{"formula": "thermal ALD of RuSi on Ru/Si-terminated CsCl-type RuSi(110) from Ru(acac)2(CO)2, then SiH3CH3", "case": "doses: 10 Pa for 2 s then 100 Pa for 10 s, with 5 s purges, acac: acetylacetonate", "xc": "a mean-field microkinetic model on rev-vdW-DF2 (worse than guessing on published processes)", "remark": "this model missed its lab check; the model has no sink for the precursor's carbon, so any that stays limits growth; saturation is unsure, as dense layers rebuild the surface; no growth of RuSi, with solid SiC favoured; that may be false, as this functional puts deposition too far uphill; not yet steady", "net GPC (Ru, 400 °C) [atoms/nm²]": 0.00, "net GPC (Si, 400 °C) [atoms/nm²]": 0.00}
{"formula": "RuCl4/HCOOH thermal ALD process for Ru on Ru(0001)", "case": "doses: 10 Pa for 2 s then 100 Pa for 10 s, with 5 s purges", "xc": "a mean-field microkinetic model on rev-vdW-DF2 (worse than guessing on published processes)", "remark": "this model missed its lab check; no growth of Ru; that may be false, as this functional puts deposition too far uphill", "net GPC (Ru, 100 °C) [atoms/nm²]": 0.00, "net GPC (Ru, 200 °C) [atoms/nm²]": 0.13}